SevenNet-0 (machine-learned potential) run on K5NaP2 (P3m1) finished: volume = 34.2 Å³ per atom
r2SCAN+rVV10 run on Sc2Ir2O7 (Fd-3m), Cr-on-Ir substitution, 1 out of 8 finished: density of states within about 0.4 eV of the Fermi level = 0.309 states/eV per atom, spin polarisation near the Fermi level = -44.18 %, net spin moment of the cell = 2.856 μB, largest spin moment on one atom = 2.356 μB